Calculated properties

[HSE03] HfTiV2O8 in Pm, +2.4% (010) biaxial strain: theoretical band gap = 2.17 eV
[DFT-LDA] CdZn3SSe3 in R3m, uniaxially strained by +1% along [1-100]: theoretical band gap = 1.07 eV
[WC] Al2AsSb in P3m1: theoretical band gap = 0.28 eV
[DFT (PBE)] ZrWC2 in Pmm2, -3% uniaxial strain along [001], other dimensions held: theoretical band gap = 0.00 eV
[DFT (PBEsol)] La3TiAl2O9 in P4/mmm: theoretical band gap = 0.00 eV
[HSE06@PBE] GeSiO4 in C2, -0.75% (001) biaxial strain: theoretical band gap = 6.09 eV
[revPBE+D3(BJ)] Cd3HgSTe3 in Pm, +0.5% (100) biaxial strain: theoretical band gap = 0.00 eV
[PBE+D3(BJ)] GaS in P-6m2: theoretical band gap = 1.56 eV [lab value: GaS (phase not stated): band gap 2.5 eV (indirect, bulk)]